crystal, system, theory, remark, ¹⁷O quadrupolar coupling constant C_Q [MHz]
InGaZnO4 with an amorphous structure, "O atom (bonded to 3 In and 1 Zn; 3.44 Å from the defect) at an O vacancy holding one H (charge -1; as H on metal; the missing O was bonded to 1 In, 2 Ga and 1 Zn; nearest metals Ga at 1.8 Å, Ga at 2.1 Å, In at 2.3 Å, Zn at 2.4 Å and In at 3.7 Å)", HSE06 on r²SCAN geometries, "such values missed their lab check; a learned potential made the glass; metals trap two of the electrons, and in HSE06 such forms are almost never as stable as charge +1", 3.15